First-principles data

Si, B_{Si} defect
functional: r²SCAN with HSE06 band edges + a hydrogenic model with r²SCAN's band mass
remark: this method missed its lab check
charge-state transition level (0/−) referenced to the VBM: 0.05 eV
charge-state transition level (0/−) under the CBM: 1.09 eV
experiment: Si (Fd-3m): defect level above the valence band 0.045 eV (for B, acceptor, -/0), defect level above the valence band 0.045 eV (for B, shallow acceptor)

gaseous SiMe2(NH2)2, name: diaminodimethylsilane
functional: binary-encounter-Bethe (BEB) theory on Hartree-Fock orbitals with an ωB97M-V threshold
remark: not checked against measurements
electron-impact total ionization cross section (TICS) at 10 eV: 0.117 Å²
electron-impact total ionization cross section (TICS) at 12 eV: 0.535 Å²
electron-impact total ionization cross section (TICS) at 15 eV: 1.69 Å²
electron-impact total ionization cross section (TICS) at 20 eV: 4.78 Å²
electron-impact total ionization cross section (TICS) at 30 eV: 9.35 Å²
electron-impact total ionization cross section (TICS) at 50 eV: 13.2 Å²

RhSe2 in Pnma, No. 62, r2SCAN structure, axes b < c < a
functional: PBEsol + Boltzmann transport with a constant relaxation time
remark: the same calculation in r2SCAN missed its lab check on Hall coefficients for a constant mean free path; it has a gap, or nearly one, in some functional, so may be no metal
ordinary Hall coefficient for B ∥ a and ω_cτ ≪ 1 at 295 K (R_H < 0 for electrons): -14.7 ×10⁻¹⁰ m³/C
weak-field ordinary Hall coefficient at 295 K with the magnetic field along the b axis: -45.0 ×10⁻¹⁰ m³/C
weak-field ordinary Hall constant at 295 K for a c-axis field (positive if hole-like): -27.9 ×10⁻¹⁰ m³/C
ordinary Hall coefficient R_0 in the weak-field limit at 295 K, averaged over directions (negative for electron-like carriers): -29.2 ×10⁻¹⁰ m³/C

CNC(CH2)NC* fragmentation step giving CNCNC* + CH2* on an Ni(111) slab
functional: RPBE//rev-vdW-DF2
reaction barrier measured from the adsorbed reactant: 2.48 eV

Cu2P7 in C2/m, No. 12
functional: rev-vdW-DF2
volume per atom: 18 Å³ per atom

non-crystalline Ga2O3, Ga atom (bonded to 5 O; 3.92 Å from the defect) at an O vacancy (charge +2; the missing O was bonded to 3 Ga; nearest metals Ga at 2.1 Å, Ga at 2.4 Å, Ga at 3.0 Å, Ga at 3.2 Å and Ga at 3.5 Å)
functional: r2SCAN
remark: such values missed their lab check; a learned potential made the glass; the structure isn't a minimum in HSE06; includes a lasting rearrangement of the glass
⁷¹Ga quadrupole coupling constant (C_Q): 9.9 MHz
EFG asymmetry parameter η: 0.86

amorphous mixed oxide of indium, gallium and zinc in the atomic proportions 1:3:6, O atom (bonded to 1 Ga and 2 Zn; 2.83 Å from the defect) at an O vacancy holding one H (charge +1; as H on metal; the missing O was bonded to 2 Ga and 2 Zn; nearest metals Ga at 1.8 Å, Ga at 2.3 Å, Zn at 2.3 Å, Zn at 2.5 Å and Zn at 3.2 Å)
functional: LAK on r²SCAN geometries
remark: such values missed their lab check; a learned potential made the glass
¹⁷O quadrupolar coupling constant C_Q: 4.65 MHz

ionizing electron–SiH2(CO) collision producing SiH2 + CO⁺ + 2e in the gas phase
functional: ωB97M-V//ωB97X-D3(BJ)
remark: not checked against measurements
thermochemical threshold E_th(0 K): 15.16 eV

polar Pca2₁ Hf0.5Zr0.5O2 with cation-site fractions of 6.25% Al and 3.12% W, stress-free, one quasi-random Zr15Hf14Al2WO64 cell
functional: HSE06
remark: not checked against measurements; uncertain, as one strain is very soft
polycrystalline bulk modulus in the Hill approximation: 166 GPa
shear modulus (Voigt–Reuss–Hill average): 86 GPa

amorphous HfO2 with 6.7 OH per nm², reaction [C5H7O2]* + Ru(EtCp)2 → EtCp* + [C5H7O2]Ru(EtCp)* (Ru(EtCp)2 = bis(ethylcyclopentadienyl)ruthenium) at a full inhibitor layer of acetylacetone (enol) (bound by Hacac + OH* → C5H7O2* + H2O; 3.3 per nm²), 1.19 nm² cell, gas at 10 Pa
functional: transition-state theory on r²SCAN+rVV10
remark: not checked against measurements; crowded by its periodic images; from a constrained structure, not a true saddle; one patch of a glass that a learned potential made; the final products' energy is unknown; with estimated vibrations
base-10 logarithm of the per-site net rate in s⁻¹ at 150 °C, assuming no competing reactions: -47.6
base-10 logarithm of the per-site net rate in s⁻¹ at 250 °C, assuming no competing reactions: -38.8
base-10 logarithm of the per-site net rate in s⁻¹ at 350 °C, assuming no competing reactions: -32.9

clean MgO(100) surface, etch step CH2F2(g) → CH2F (on 1 Mg and 1 O) + F (on 1 Mg) (CH2F2 breaking its C-F bond), 1.41 nm² cell
functional: RPBE//r²SCAN+rVV10
remark: not checked against measurements
energy barrier from the adsorbed reactants to the transition state: 2.28 eV
transition-state energy relative to the separated reactants: 2.42 eV
energy barrier for the reverse reaction: 2.38 eV
effective barrier (largest energy rise from an earlier to a later state along the pathway): 2.42 eV

substitutional Mg on one Si site 4.5 Å below the Si-terminated CoSi2(111) surface
functional: r²SCAN+rVV10 on rescaled rev-vdW-DF2 geometries
remark: the same calculation in rev-vdW-DF2 missed its lab check on pure metals; the thin clean slab is slightly more stable with its upper planes slid
substitution energy E_sub (Mg on the Si site, elemental solid reference states): 1.53 eV
segregation energy relative to the equivalent site 6.1 Å below the surface (negative if this site is favored): 0.02 eV